First-principles data

crystal & space group & system & theory & cell spin magnetic moment [μB] & largest atomic spin magnetic moment [μB] \\
\hline
BaB₂GeO₆ & R3̄, #148 & P atom occupying an O lattice site (P_O), 1 in 24 & r²SCAN & 1 & 0.307 \\